Simulation summary

LDA on r2SCAN+rVV10 geometries predicts that a substrate-free HfO2 film with a thickness of 6 cation layers, cut parallel to the (001) plane of the polar Pca21 crystal (polar axis c, with 2 × (O replaced by NH) on each face per 26 Å² cell, faces named by its polarization as cut) (remark: not checked against measurements; the film left that phase as it relaxed, and what it became depends on the search) has an excess energy per surface area (mean of both faces, relative to the crystal and free NH3 and H2O at 0 K) of 2.925 J/m² and an energy relative to the bulk monoclinic (P21/c) phase and free NH3 and H2O at 0 K of 845.7 meV per cation.